| Formula | Symmetry | Case | Functional | Remark | Result |
|---|---|---|---|---|---|
| EI fragmentation of gaseous Si(NH$_2$) to Si⁺ (Si(NH$_2$) + e⁻ → Si⁺ + NH$_2$ + 2e⁻) | - | - | PBE0-D3(BJ)//ωB97X-D3(BJ) | not checked against measurements | thermodynamic energy threshold E$_{thr}$ at 0 K 12.53 eV |
| NHN on W(110) | - | - | RPBE//rev-vdW-DF2 | the same calculation in rev-vdW-DF2 missed its lab check | reaction energy of formation from gaseous NH$_3$ and gaseous H$_2$ 0.46 eV |
| diamond-cubic germanium | - | Va$_{Ge}$, at the measured lattice, charge -3, spin 1/2, about C1 symmetry, nucleus: Ge with 4 Ge at 2.46 to 2.51 Å, 5.68 Å from the atom with the most spin | DD-PBE0 on HSE06 geometries | probably depends on the cell's size; sensitive to the k-mesh; the isotropic part lacks core polarization | isotropic hyperfine coupling A$_{iso}$ of the ⁷³Ge nucleus -4.57 MHz; b(⁷³Ge) (hyperfine tensor with A∥ = a + 2b) -1.09 MHz |
| hydroxylated m-HfO$_2$($\bar{1}$11) with 2.3 terminal and 2.3 bridging OH groups per nm² | - | band of the rock of CH3 bonded to C (mixed with the twist of CH2 bonded to C and Zn; the higher in wavenumber of 2 such; one mode per cell) at the reacting site after the step O-H* + ZnEt2 → O-ZnEt* + C2H6, A$_{cell}$ = 1.3 nm² | r2SCAN+rVV10 | such values missed their lab check in r2SCAN+rVV10; the product may have lower forms | harmonic vibrational wavenumber ν̃ 1247 1/cm; harmonic vibrational frequency upon H-to-D isotopic substitution 968 1/cm |
| amorphous In-Ga-Zn oxide (In:Ga:Zn = 1:1:2) | - | Zn atom (bonded to 4 O; 3.68 Å from the defect) at an O vacancy (charge 0; the missing O was bonded to 2 Ga and 1 Zn; nearest metals Ga at 1.4 Å, Ga at 1.4 Å, Zn at 2.1 Å, In at 3.1 Å and Zn at 3.2 Å) | r²SCAN | such values missed their lab check; a learned potential made the glass | ⁶⁷Zn C_Q 17.7 MHz; quadrupole asymmetry parameter η 0.88 |
| bixbyite In2O3 | Ia-3 | Sb on In's site, S6-symmetric In site, charge +2 | GGA-PBEsol | - | Sb–O distance to the 6 nearest O neighbors 2.03 Å; Sb–O stretching force constant for the 6 nearest O neighbors 8.5 eV/Å² |
| elemental silicon-I | - | Cd$_{i}$, charge +1, spin 1/2, about Td symmetry, nucleus: Si with 4 Si at 2.36 Å, 7.08 Å from the atom with the most spin, mean of 4 alike | DD-PBE0 on HSE06 geometries | this charge is never the stable one; probably depends on the cell's size; the isotropic part lacks core polarization | ²⁹Si isotropic hyperfine coupling constant -4.63 MHz; A$_{dip}$(²⁹Si) (A∥ = A$_{iso}$ + 2A_dip) -0.01 MHz |
| hexagonal elemental ruthenium | P6$_3$/mmc, #194 | [2$\bar{1}$$\bar{1}$0] tensile deformation with full transverse and shear relaxation | r²SCAN | - | lowest vibrational frequency of a small supercell strained 10% in tension (rigid translations removed, imaginary shown as negative) 1.45 THz |
| fluorinated α-Al$_2$O$_3$(0001) with 15.3 F/nm² | - | ligand transfer F* + BCl3 → Cl* + BFCl2, which hands Cl to a top Al atom (originally bonded to 3 O and 3 F; already with 2 Cl in place of as many F), A = 1.37 nm² per surface cell | transition-state theory on rev-vdW-DF2//r2SCAN+rVV10 | r2SCAN+rVV10 missed its lab check on barriers; a lower path may exist; a surface atom is also pulled from its site; this method's largest rise lies between other states | log10 of the rate per vacant site in s⁻¹ for barrier crossing from the gas phase, 1 Torr and 150 °C -12.0; log10 of the rate per vacant site in s⁻¹ for barrier crossing from the gas phase, 1 Torr and 250 °C -8.9; log10 of the rate per vacant site in s⁻¹ for barrier crossing from the gas phase, 1 Torr and 350 °C -6.7; log10 of the first-order rate constant in s⁻¹ for reaction of the adsorbed reactant at 150 °C -4.3; log10 of the first-order rate constant in s⁻¹ for reaction of the adsorbed reactant at 250 °C -0.6; log10 of the first-order rate constant in s⁻¹ for reaction of the adsorbed reactant at 350 °C 1.8 |
| a-InGaZnO$_4$ at a low density of 4.75 g/cm³ | - | O atom (bonded to 1 In, 2 Ga and 1 Zn at 1.87 to 2.33 Å), quenched structure 1, no defects | HSE06 on r2SCAN geometries | such values missed their lab check; a learned potential made the glass | electric quadrupole coupling constant C_Q of the O-17 nucleus -3.20 MHz |
| additional bismuth atom in the amorphous Ta$_{36}$Si$_{14}$N$_{50}$ matrix | - | atom relaxed after insertion at the largest voids, unweighted mean over sites | RPBE on r2SCAN geometries | the same calculation in r2SCAN missed its lab check; a learned potential made the glass; some hops end in hardly any well; the glass settled further at some sites; other atoms move most in some hops; single hops understate the barrier to diffusion | minimum single-hop barrier 2.07 eV; E$_{sol}$ at the TS of the minimum-barrier hop (vs. bulk Bi) 4.53 eV |
| gas-phase reaction SiF(CH3)3 → SiF(CH2)(CH3) + CH4 | - | - | PBE0-D3(BJ) | - | magnitude of the imaginary frequency at the transition state 1109 1/cm; breaking C-H bond distance at the TS 1.736 Å; breaking Si-C bond distance at the TS 2.164 Å; length of the forming C-H bond in the transition state 1.306 Å |